DFT results

We ran r²SCAN+rVV10 with HSE06 band edges on the P-4m2 AlInP2(100) [zincblende (110)]/I-42d CuInS2(110) interface and found that its valence-band edge of AlInP2 above that of CuInS2 is 0.109 eV and its conduction-band edge of AlInP2 above that of CuInS2 is 1.11 eV. We ran r²SCAN+rVV10 on P4/mmm MnAl(201) on P-62m CaP(10-10) and found that its minimum atom–atom distance between film and substrate is 2.38 Å and its interface dipole barrier is 1.60 eV. When the P63/mmc MoTe2(0001)/P-3m1 ZrS2(0001) interface is calculated with r²SCAN+rVV10 with HSE06 band edges, the valence-band edge of MoTe2 above that of ZrS2 is 0.875 eV and the conduction-band edge of MoTe2 above that of ZrS2 is 0.413 eV. When zincblende GeSi (space group F-43m) is calculated with r²SCAN+rVV10, the energy released on reaction with solid magnesium is 0.54 eV per Mg atom and the first-step mass gain due to Mg uptake is 48.3 %. When Cmcm NbB(010) on P63/mmc Mg(0001) is calculated with r²SCAN+rVV10, the work of separation is 2.72 J m⁻², the minimum atom–atom distance between film and substrate is 2.80 Å and the contact potential difference Φ(NbB) − Φ(Mg) is 0.251 eV. When Fm-3m Pt(110) on P-3m1 HfTe2(0001) is calculated with r²SCAN+rVV10, the work of separation is 1.40 J m⁻², the minimum atom–atom distance between film and substrate is 2.52 Å and the contact potential difference Φ(Pt) − Φ(HfTe2) is 0.521 eV. When the InAlAs (12.5% In)/AlAs heterojunction, pseudomorphic on In0.0625Ga0.9375As(001) is calculated with HSE06 with spin–orbit coupling, the conduction-band edge of AlAs above that of In0.125Al0.875As is -0.0572 eV, the valence-band edge of In0.125Al0.875As above that of AlAs is 0.121 eV, the calculated band gap Eg of In0.125Al0.875As is 1.91 eV and the calculated band gap Eg of AlAs is 1.97 eV. When a film of F-43m CdTe(110) on Pnma Bi2S3(100) is calculated with r²SCAN+rVV10, the work of separation is 0.215 J m⁻², the minimum atom–atom distance between film and substrate is 2.71 Å and the interface dipole barrier is 0.0947 eV. We ran r²SCAN+rVV10 with HSE06 band edges on the 2D heterostructure MoSe2/PtSe2 (remark: this method failed a lab check: barrier for holes) and found that its valence-band edge of PtSe2 above that of MoSe2 is -0.194 eV. We ran r²SCAN+rVV10 with HSE06 band edges on I41/amd Sn(100) deposited on P-4m2 CdZnTe2(100) [zincblende (110)] (remark: this method failed a lab check: a barrier's change between two metals on one substrate) and found that its n-type barrier height is 0.861 eV and its p-type barrier height is 0.669 eV. We ran r²SCAN+rVV10 with HSE06 band edges on Im-3m Mo(110) deposited on I4122 CdAs2(110) (remark: this method failed a lab check: a barrier's change between two metals on one substrate) and found that its n-type barrier height is 0.224 eV and its p-type barrier height is 0.686 eV. When a film of Pnma Ru4Si3(010) on P63/mmc V2AlC(0001) is calculated with r²SCAN+rVV10, the work of separation is 5.23 J m⁻², the minimum atom–atom distance between film and substrate is 2.37 Å and the contact potential difference Φ(Ru4Si3) − Φ(V2AlC) is -0.0434 eV. When P21/c MoO2(010) on R-3 In6WO12(0001) is calculated with r²SCAN+rVV10 (remark: this method failed a lab check: work of separation), the work of separation is 1.10 J m⁻². When a film of Ia-3 Sc2O3(100) on R-3m NaTlO2(10-14) is calculated with r²SCAN+rVV10, the work of separation is 1.28 J m⁻², the minimum atom–atom distance between film and substrate is 2.00 Å and the interface dipole barrier is 0.175 eV. When Pnma SrHfO3(101) on I4/mmm Ca2ZnN2(001) is calculated with r²SCAN+rVV10 with HSE06 band edges, the valence-band edge of SrHfO3 above that of Ca2ZnN2 is -1.95 eV and the conduction-band edge of SrHfO3 above that of Ca2ZnN2 is 2.19 eV. When a film of Pm-3m CsPbBr3(100) on Pm-3m BaSnO3(100) is calculated with r²SCAN+rVV10, the work of separation is 1.26 J m⁻², the minimum atom–atom distance between film and substrate is 2.67 Å and the interface dipole barrier is 0.991 eV. We ran r²SCAN+rVV10 on F-43m GaAs(100) on P42/mnm MgF2(100) and found that its work of separation is 0.214 J m⁻², its minimum atom–atom distance between film and substrate is 2.29 Å and its interface dipole barrier is 0.0530 eV. When a film of P4/mbm V3B2(100) on Cm AlGa3N4(010) [wurtzite (11-20)] is calculated with r²SCAN+rVV10, the minimum atom–atom distance between film and substrate is 1.58 Å and the interface dipole barrier is 0.199 eV. When R-3m Ti5Al2C3(0001) on Pnma Bi2S3(100) is calculated with r²SCAN+rVV10 (remark: this method failed a lab check: work of separation), the work of separation is 3.06 J m⁻². We ran r²SCAN on Lu4Mg3O9 (space group R32) and found that its magnetic moment per atom is 0.0 μB per atom. When Pnma MoO3(100) on Fm-3m NaCl(110) is calculated with r²SCAN+rVV10, the work of separation is 0.259 J m⁻², the minimum atom–atom distance between film and substrate is 2.66 Å and the interface dipole barrier is -0.00189 eV. We ran r²SCAN+rVV10 with HSE06 band edges on the Cmcm Sr3Sn2O7(100)/F-43m ZnSe(100) interface and found that its valence-band edge of Sr3Sn2O7 above that of ZnSe is -1.84 eV and its conduction-band edge of Sr3Sn2O7 above that of ZnSe is -0.0510 eV. When a film of Fm-3m Al(110) on P-6m2 InSe(0001) is calculated with r²SCAN+rVV10 (remark: this method failed a lab check: work of separation), the work of separation is 0.327 J m⁻². When a film of I41/amd Sn(100) on Pnma BiCuS2(001) is calculated with r²SCAN+rVV10 (remark: this method failed a lab check: work of separation), the work of separation is 0.524 J m⁻². When a film of P63/mmc Mg(10-10) on Pnma GdAlO3(110) is calculated with r²SCAN+rVV10 (remark: this method failed a lab check: work of separation), the work of separation is 1.24 J m⁻². We ran r²SCAN+rVV10 on a film of Fm-3m SrF2(110) on P63/mmc MgMoN2(10-12) and found that its work of separation is 0.798 J m⁻², its minimum atom–atom distance between film and substrate is 2.06 Å and its interface dipole barrier is -2.02 eV. When the P42/mnm MgF2(100)/P2/c ZnWO4(010) interface is calculated with r²SCAN+rVV10 with HSE06 band edges, the valence-band edge of MgF2 above that of ZnWO4 is -3.22 eV and the conduction-band edge of MgF2 above that of ZnWO4 is 2.07 eV. When a film of Pnma TiSi(110) on C2/c Cu6Sn5(100) is calculated with r²SCAN+rVV10, the work of separation is 2.32 J m⁻², the minimum atom–atom distance between film and substrate is 2.32 Å and the contact potential difference Φ(TiSi) − Φ(Cu6Sn5) is -0.231 eV. When the P-4m2 AlInP2(100) [zincblende (110)]/Pca21 HfO2(110) interface is calculated with r²SCAN+rVV10 with HSE06 band edges, the valence-band edge of AlInP2 above that of HfO2 is 3.04 eV and the conduction-band edge of AlInP2 above that of HfO2 is -0.816 eV. We ran r²SCAN+rVV10 on a film of P63/mmc GaSe(0001) on P63/mmc MoSe2(0001) and found that its work of separation is 0.254 J m⁻², its minimum atom–atom distance between film and substrate is 3.65 Å and its interface dipole barrier is -0.0305 eV. We ran r²SCAN+rVV10 with HSE06 band edges on the P-3m1 ZrS2(0001)/Fd-3m Si(111) interface, lattice match 3 and found that its valence-band edge of ZrS2 above that of Si is -1.00 eV and its conduction-band edge of ZrS2 above that of Si is -0.445 eV. When Sc3PbN (space group Pm-3m) is calculated with r²SCAN, the shear modulus G is 76 GPa and the elastic modulus is 187 GPa.